[r2SCAN+rVV10] CdSn2F6·6H2O (P-1, No. 2): Bader volume averaged over Cd sites = 14.8 Å3, Bader volume averaged over Sn sites = 25.4 Å3, Bader volume averaged over O sites = 19.0 Å3, Bader volume averaged over H sites = 1.6 Å3, Bader volume averaged over F sites = 16.2 Å3
[r2SCAN+rVV10] V2Te3Se (C2/m): Bader volume averaged over V sites = 11.0 Å3, Bader volume averaged over Te sites = 32.3 Å3, Bader volume averaged over Se sites = 27.8 Å3
[r2SCAN meta-GGA] ScRhB4 (Cmmm): Bader volume averaged over Sc sites = 9.5 Å3, Bader volume averaged over Rh sites = 13.9 Å3, Bader volume averaged over B sites = 8.3 Å3
[r2SCAN meta-GGA] Ni2CuSi4 (R-3m): Bader volume averaged over Ni sites = 13.1 Å3, Bader volume averaged over Cu sites = 13.2 Å3, Bader volume averaged over Si sites = 13.2 Å3
[r2SCAN+rVV10] GaBi (Cmcm, No. 63): Bader volume averaged over Ga sites = 20.0 Å3, Bader volume averaged over Bi sites = 31.5 Å3
[r2SCAN meta-GGA] Y4RhIr3 (P4/mmm): Bader volume averaged over Y sites = 13.8 Å3, Bader volume averaged over Rh sites = 23.9 Å3, Bader volume averaged over Ir sites = 26.8 Å3
[r2SCAN meta-GGA] HfIrGe (Pnma, No. 62): Bader volume averaged over Hf sites = 13.3 Å3, Bader volume averaged over Ir sites = 20.9 Å3, Bader volume averaged over Ge sites = 15.1 Å3
[r2SCAN+rVV10] C14H8AsF8N3S (C2/c, No. 15): Bader volume averaged over C sites = 10.1 Å3, Bader volume averaged over H sites = 5.9 Å3, Bader volume averaged over As sites = 5.0 Å3, Bader volume averaged over N sites = 16.3 Å3, Bader volume averaged over S sites = 16.2 Å3, Bader volume averaged over F sites = 15.2 Å3
[r2SCAN meta-GGA] CaZn3Ge2 (C2/m, No. 12): Bader volume averaged over Ca sites = 14.6 Å3, Bader volume averaged over Zn sites = 15.6 Å3, Bader volume averaged over Ge sites = 25.2 Å3
[r2SCAN meta-GGA] ScMgZrZn (P4mm, No. 99): Bader volume averaged over Sc sites = 14.5 Å3, Bader volume averaged over Mg sites = 11.2 Å3, Bader volume averaged over Zr sites = 29.6 Å3, Bader volume averaged over Zn sites = 26.7 Å3
[r2SCAN meta-GGA] DyNiGa2 (Cmcm, No. 63): Bader volume averaged over Dy sites = 16.6 Å3, Bader volume averaged over Ni sites = 15.7 Å3, Bader volume averaged over Ga sites = 17.8 Å3
[r2SCAN meta-GGA] sodalite-type Sr4Al6O12(SO4) (I-43m, No. 217): Bader volume averaged over Sr sites = 18.8 Å3, Bader volume averaged over Al sites = 3.5 Å3, Bader volume averaged over S sites = 3.6 Å3, Bader volume averaged over O sites = 19.8 Å3
[r2SCAN meta-GGA] La2Pt4Sb3As (P-4m2, No. 115): Bader volume averaged over La sites = 22.6 Å3, Bader volume averaged over Pt sites = 23.7 Å3, Bader volume averaged over Sb sites = 21.2 Å3, Bader volume averaged over As sites = 19.3 Å3
[r2SCAN+rVV10] C8H4F4N2O (P-1, No. 2): Bader volume averaged over C sites = 7.6 Å3, Bader volume averaged over H sites = 5.5 Å3, Bader volume averaged over O sites = 17.7 Å3, Bader volume averaged over N sites = 11.9 Å3, Bader volume averaged over F sites = 15.6 Å3
[r2SCAN+rVV10] beta-CsSb: Bader volume averaged over Cs sites = 41.9 Å3, Bader volume averaged over Sb sites = 48.8 Å3
[r2SCAN meta-GGA] HfZrRuIr (F-43m, No. 216): Bader volume averaged over Hf sites = 12.9 Å3, Bader volume averaged over Zr sites = 12.6 Å3, Bader volume averaged over Ru sites = 20.4 Å3, Bader volume averaged over Ir sites = 23.8 Å3
[r2SCAN meta-GGA] Rb2PbU3O12 (R-3m, No. 166): Bader volume averaged over Rb sites = 33.2 Å3, Bader volume averaged over Pb sites = 13.9 Å3, Bader volume averaged over U sites = 14.3 Å3, Bader volume averaged over O sites = 17.7 Å3
[r2SCAN meta-GGA] Hf2Pd2InBi (I-42d, No. 122): Bader volume averaged over Hf sites = 16.1 Å3, Bader volume averaged over Pd sites = 23.5 Å3, Bader volume averaged over In sites = 23.0 Å3, Bader volume averaged over Bi sites = 28.2 Å3
[r2SCAN meta-GGA] Sr3Cu2Si4 (C2/m, No. 12): Bader volume averaged over Sr sites = 19.4 Å3, Bader volume averaged over Cu sites = 20.6 Å3, Bader volume averaged over Si sites = 26.0 Å3
[r2SCAN meta-GGA] MgZrTi (Cmcm, No. 63): Bader volume averaged over Mg sites = 10.5 Å3, Bader volume averaged over Zr sites = 31.7 Å3, Bader volume averaged over Ti sites = 20.9 Å3
[r2SCAN+rVV10] K2NpPuSe4 (P2/m, No. 10): Bader volume averaged over K sites = 21.5 Å3, Bader volume averaged over Np sites = 22.3 Å3, Bader volume averaged over Pu sites = 22.0 Å3, Bader volume averaged over Se sites = 38.5 Å3
[r2SCAN meta-GGA] Au7In2Bi (Cmmm, No. 65): Bader volume averaged over Au sites = 22.4 Å3, Bader volume averaged over In sites = 20.9 Å3, Bader volume averaged over Bi sites = 24.3 Å3
[r2SCAN meta-GGA] La2Ir4ZnSn3 (P-4m2, No. 115): Bader volume averaged over La sites = 21.8 Å3, Bader volume averaged over Ir sites = 24.7 Å3, Bader volume averaged over Zn sites = 14.1 Å3, Bader volume averaged over Sn sites = 18.6 Å3
[r2SCAN meta-GGA] Y2Co2SnSiC (Cm, No. 8): Bader volume averaged over Y sites = 15.2 Å3, Bader volume averaged over Co sites = 14.3 Å3, Bader volume averaged over Sn sites = 25.6 Å3, Bader volume averaged over Si sites = 20.5 Å3, Bader volume averaged over C sites = 13.4 Å3